## H interstitial in amorphous In-Zn-O (In:Zn = 1:2), sample #4, 156 atoms
DD-PBE0 + transition-state theory with r²SCAN prefactors results
remark: a learned potential made the glass; the activation energy is too high, to judge by measurements
activation energy of the defect's diffusivity at charge +1, 100 to 400 °C: 1.12 eV
lg(D0 / cm² s⁻¹), charge state +1, Arrhenius fit over 100–400 °C: -1.5

## amorphous Ga2O3, O atom (bonded to 4 Ga; 2.65 Å from the defect) at interstitial H (charge -1; as H on metal; nearest metals Ga at 1.5 Å, Ga at 2.7 Å, Ga at 2.9 Å, Ga at 3.1 Å and Ga at 3.4 Å)
r2SCAN results
remark: such values missed their lab check; a learned potential made the glass; usually not the lowest form at this charge
¹⁷O C_Q: 1.61 MHz
electric field gradient asymmetry parameter: 0.57

## bilayer of WSSe (Se-W-S from the bottom) on MoSSe (Se-Mo-S from the bottom) in AbA AbA stacking, anion positions in capital letters, lowest plane first, strained to remove the lattice mismatch
optB86b-vdW results
remark: not checked against measurements; sensitive to the choice of valence shells
E − E(AbA BcB): 66.28 meV per unit cell
interlayer spacing d (between the facing atomic planes): 3.708 Å

## Zr4Al3 (space group P6/mmm), r2SCAN structure
LAK + Boltzmann transport with a constant mean free path results
remark: the same calculation in r2SCAN missed its lab check; may not be converged
nH(295 K) from the magnitude of the mean Hall coefficient: 2.88 ×10²² cm⁻³
Hall mobility at 295 K normalized to a 1 nm mean free path: 1.17 cm² V⁻¹ s⁻¹

## an isolated pair of neutral Na and Ir atoms, lowest electronic state found, spin-unrestricted
scalar-relativistic r²SCAN results
net number of unpaired electrons at 0.6 Å: 0.00
net number of unpaired electrons at 1 Å: 0.00
net number of unpaired electrons at 1.1 Å: 0.00
net number of unpaired electrons at 1.2 Å: 0.00
net number of unpaired electrons at 1.3 Å: 0.00
net number of unpaired electrons at 1.4 Å: 0.00

## electron-impact dissociative attachment of TaCl3Br2 gas forming TaCl2Br2 and Cl⁻
B2GP-PLYP-D3(BJ)//ωB97X-D3(BJ) results
remark: not checked against measurements
thermochemical threshold Eth(0 K): 0.19 eV

## electron-impact dissociative attachment of WO2H gas forming W(O)H and O⁻
r²SCAN-D4//ωB97X-D3(BJ) results
remark: not checked against measurements
thermochemical threshold Eth(0 K): 6.08 eV

## a-In–Ga–Zn–O with cation ratio In:Ga:Zn = 4:2:3, O atom (bonded to 3 In and 1 Ga at 1.84 to 2.39 Å), no defects, quench #1
HSE06 on r²SCAN geometries results
remark: such values missed their lab check; a learned potential made the glass
¹⁷O C_Q: -2.79 MHz

## an extra C atom in amorphous WSi2, in one cell, at the most stable site, with nearby atoms Si 1.96, W 2.07, W 2.09, W 2.11, W 2.11 Å away, without zero-point energy
RPBE on rescaled r²SCAN geometries results
remark: not checked against measurements; a learned potential made the glass
solution energy at the most stable site (per atom, from diamond): 0.28 eV

## the gas-phase reaction Sc(OH)3 → Sc(OH)2 + OH
CCSD(T)//PBE0-D3(BJ) results
remark: not checked against measurements
BDE at 298 K: 536.8 kJ/mol

## gas-phase ion-pair formation e⁻ + NiF(dmap) → NiF⁻ + dmap⁺ (rearranged) + e⁻, dmap: 1-dimethylamino-2-propoxo
B2GP-PLYP-D3(BJ)//ωB97X-D3(BJ) results
remark: not checked against measurements; a ground state's spin is unsure
thermochemical threshold Eth(0 K): 8.07 eV

## the reaction CH3CHNCH3* → CH3CNCH3* + H* on Ru(10-11)
RPBE//rev-vdW-DF2 results
remark: not checked against measurements
surface reaction energy ΔE, each adsorbate in its own cell: -0.69 eV

## CH3-terminated amorphous SiO2 (4.1 Si-CH3 nm⁻²), Si atom (in a molecule with no bond to the surface; bonded to 3 O and C) of intact adsorbed Si(nPr)(OMe)3, θ = 0.69 nm⁻²
r²SCAN ΔSCF on r²SCAN+rVV10 geometries results
remark: its lab check passed, but had no case like this; one small patch, and a learned potential made the glass
binding energy Eb of the silicon 2p3/2 level with respect to the vacuum level of the surface without adsorbates (calibrated to one measured line): 106.43 eV
XPS chemical shift of Si 2p3/2 from the substrate component: -1.66 eV
initial-state component of the Si 2p3/2 binding energy shift with respect to the substrate line: -1.64 eV
Si 2p3/2 final-state shift vs. the substrate line: -0.02 eV

## otherwise bare Si(001)-(2×1) strained −1.5% in plane, reaction BH2* → BH* + H* (decomposition of an adsorbed fragment; the group's H moves to a surface Si atom that is three or more bonds from its site, and its B atom bonds to a surface Si atom that is two bonds from its site) at the two atoms of one dimer (Si-BH2 and Si-H), slab model with a 2.29 nm² lateral cell
transition-state theory on RPBE//r²SCAN+rVV10 results
remark: r2SCAN+rVV10 missed its lab check on barriers; a lower path may exist; a state with two lone dangling bonds may have a lower, spin-polarized form; the surface rearranged as it relaxed
log10 kIS→TS (k in s⁻¹, IS = start of the path) at 400 °C: 0.9
log10 kIS→TS (k in s⁻¹, IS = start of the path) at 600 °C: 3.9
log10 kIS→TS (k in s⁻¹, IS = start of the path) at 800 °C: 5.7
log10 kIS→TS (k in s⁻¹, IS = start of the path) at 1000 °C: 7.0

## V_O–F complex near the a-SiO2/a-InGaZnO4 interface, distance from interface 1 into the amorphous InGaZnO4: 3.3 Å
r2SCAN results
remark: one site in one model; shallow levels aren't counted
thermodynamically stable charge state for all Fermi levels in the gap of amorphous InGaZnO4: 1 e

## gaseous CH3OCH2CH(O)CH3
ωB97M-V//ωB97X-D3(BJ) results
remark: not checked against measurements
adiabatic ionization energy (AIE) including structural rearrangement of the cation: 5.59 eV

## normal O site near the interface of an amorphous HfO2 film on amorphous In3GaZn2O8, 2.0 Å into the amorphous HfO2 from interface 1, total charge +1, reaction: O-H → H on another O, sought towards the channel's middle
HISS results
remark: one path at one site in one model; a higher saddle may be missing; more than one step, with one saddle converged; the end differs between HSE06 and r2SCAN; not checked against measurements
reverse energy barrier: 0.74 eV

## amorphous InGaZnO4 (cooled at 3 K/ps), Zn atom (bonded to 4 O; 3.43 Å from the defect) at an O vacancy holding two H (charge 0; as two H on metals; the missing O was bonded to 3 In and 1 Zn; nearest metals Zn at 1.9 Å, In at 2.2 Å, In at 2.2 Å, In at 2.3 Å and Ga at 3.1 Å)
r2SCAN results
remark: not checked against measurements; a learned potential made the glass; with the core hole its sign may differ
initial-state ΔBE(Zn 1s) vs. the Zn mean in the defect-free film: 0.22 eV
Zn 1s binding energy shift in the initial-state approximation, relative to the same atom without the defect: -0.06 eV

## amorphous In-Ga-Zn oxide (In:Ga:Zn = 2:2:1), O atom (bonded to 1 Ga and 2 Zn; 3.39 Å from the defect) at interstitial H (charge -1; as H on metal; nearest metals Zn at 1.7 Å, Ga at 1.7 Å, Ga at 3.1 Å, Ga at 3.4 Å and Zn at 3.5 Å)
r2SCAN results
remark: such values missed their lab check; a learned potential made the glass; usually not the lowest form at this charge
¹⁷O C_Q: 3.81 MHz
electric field gradient asymmetry parameter: 0.65

## magnesia (space group No. 225), point defect P_{O}, charge +1, spin 1, about D3d symmetry, nucleus: O with 6 Mg at 2.08 to 2.10 Å, 5.95 Å from the atom with the most spin, mean of 6 alike
DD-PBE0 on HSE06 geometries results
a_iso(¹⁷O): -0.36 MHz
¹⁷O dipolar hyperfine coupling T (A∥ = a_iso + 2T): -0.27 MHz
¹⁷O quadrupole coupling constant: 0.04 MHz
spin-up minus spin-down electron count in the atom's Voronoi cell: 0.002 electrons

## a-In–Ga–Zn–O with cation ratio In:Ga:Zn = 1:2:1, O atom (bonded to 2 In and 2 Ga at 1.88 to 2.41 Å), no defects, quench #2
HSE06 on r²SCAN geometries results
remark: such values missed their lab check; a learned potential made the glass
¹⁷O C_Q: 3.53 MHz

## CHOH_ads → HCO_ads + H_ads on silicon-terminated tetragonal WSi2(112)
harmonic transition-state theory on rev-vdW-DF2 results
remark: this method missed its lab check on barriers; the surface itself rearranges
log10 of the forward rate coefficient in s⁻¹ at 200 °C: 6.4
log10 of the forward rate coefficient in s⁻¹ at 300 °C: 7.7
log10 of the forward rate coefficient in s⁻¹ at 400 °C: 8.6

## a-In–Ga–Zn–O with cation ratio In:Ga:Zn = 5:1:6, In atom (bonded to 5 O at 2.09 to 2.22 Å), no defects, quench #2
r²SCAN with semicore states results
remark: such values missed their lab check, which had only other elements; a learned potential made the glass; the sign means little, as η is near 1
C_Q(¹¹⁵In): 161 MHz

## (0001) face of beta-Si3N4 carrying 6.0 NH2 sites and 6.0 NH sites per nm², band of the bend of NH bonded to two Si (the highest in wavenumber of 4 such; one mode per cell) at the reacting site before the step N-HfCl3* + NH3 → N-HfCl2(NH2)* + HCl (earlier: HfCl4 binds at N-H and loses Cl as HCl), computational cell 1.5 nm² in area
r²SCAN+rVV10 results
remark: such values missed their lab check in r2SCAN+rVV10
ω_harm: 1213 cm^-1
harmonic wavenumber after deuteration (H → D): 1003 cm^-1

## amorphous HfO2 between TiN(001) electrodes with 5.2 more O per nm², O atom (bonded to 1 Ti at 1.87 Å and 2 Hf at 2.18 to 2.20 Å; 2.8 Å from the defect's centre; 2.1 Å into the amorphous HfO2 from the electrode's outer plane) at Cl on N's site (in the electrode's outer plane) in a stack
r²SCAN ΔSCF results
remark: atoms' shifts narrowly missed their lab check; one small model of the interface; the stack has a lower, rebuilt form; includes a wider rearrangement of the stack; atoms move off their sites; the oxide's binding energies are probably too high
O 1s core-electron binding energy (CEBE) from the Fermi level, with one-line calibration to experiment: 530.21 eV

## gas-phase dissociation Si(OH)3(OMe) → Si(OH)2(OMe) + OH
PBE0-D3(BJ)//ωB97X-D3(BJ) results
remark: not checked against measurements
ΔE_diss(0 K): 5.63 eV

## second TS of Si-N bond scission by the H2PO4⁻ ion in aqueous solution (Si(OH)3-N(SiH3)2 cluster model of silicon nitride), 3 further explicit waters, etchant at 1 mol/L, associative path; at this point: H transfer
B3LYP-D4/C-PCM results
Si–N distance to the leaving group: 1.845 Å
unsigned wavenumber of the imaginary mode: 998 cm^-1

## H-covered Si(001)-2×1, reaction Si2Cl6(g) + H* → SiCl3* + SiHCl3(g) (exchange with a surface group; the two bonds swap partners) at a surface Ge atom next to Si, 2.36 nm² cell
transition-state theory on r²SCAN+rVV10 results
remark: not checked against measurements; a lower path may exist
log10 of the pseudo-first-order rate constant (s⁻¹) for reaction of a free site with the gas at 1 Torr and 400 °C: -13.3
log10 of the pseudo-first-order rate constant (s⁻¹) for reaction of a free site with the gas at 1 Torr and 600 °C: -9.9
log10 of the pseudo-first-order rate constant (s⁻¹) for reaction of a free site with the gas at 1 Torr and 800 °C: -7.8
log10 of the pseudo-first-order rate constant (s⁻¹) for reaction of a free site with the gas at 1 Torr and 1000 °C: -6.3
log10 of the rate constant (s⁻¹) for reaction from the adsorbed state at 400 °C: -4.0
log10 of the rate constant (s⁻¹) for reaction from the adsorbed state at 600 °C: 0.0

## substitutional P on the Sc site at the Σ5 (210)[001] symmetric tilt grain boundary in L1₂-ordered Al3Sc, replacing Sc at the most open boundary site, coverage of one solute atom per 1.12 nm²
r2SCAN results
remark: not checked against measurements; the solute relaxes over 1 Å off that site
segregation energy relative to a substitutional site in bulk Al3Sc (negative = favorable segregation): -1.17 eV

## P at the Σ5 (210)[001] symmetric tilt grain boundary of Ir (fcc), substitutional at Ir site, 1.21 solute atoms/nm²
r²SCAN + Landauer transport results
remark: this method missed its lab check on pure metals' clean boundaries; may not be converged
excess specific resistance relative to the clean boundary: 0.108 fΩ m²
RA: 0.563 fΩ m²
average reflection probability R: 53.6 %
G/A (Landauer): 0.9518 ×10¹⁵ S/m²

## gaseous FeCp(SiH3)(CO)2, name: dicarbonyl(cyclopentadienyl)(silyl)iron
B2GP-PLYP-D3(BJ)//ωB97X-D3(BJ) results
remark: not checked against measurements; spin-contaminated
electron affinity E(optimized neutral) − E(optimized anion): -0.07 eV
vertical electron detachment energy of the anion: 0.85 eV

## non-crystalline HfO2 with 6.7 surface OH groups per square nanometer, reaction O-H* + MoCl5 → O-MoCl4* + HCl at a full inhibitor layer of ethanol (bound by EtOH + OH* → C2H5O* + H2O; 5.9 per nm²), surface cell area 1.19 nm², p = 10 Pa
transition-state theory on HSE06-D3(BJ)//r²SCAN+rVV10 results
remark: not checked against measurements; from a constrained structure, not a true saddle; its electronic state is in doubt; one patch of a glass that a learned potential made; with estimated vibrations
lg(r_net / s⁻¹) per site, competing pathways excluded, T = 250 °C: -3.3
lg(r_net / s⁻¹) per site, competing pathways excluded, T = 400 °C: -3.0
lg(r_net / s⁻¹) per site, competing pathways excluded, T = 550 °C: -2.8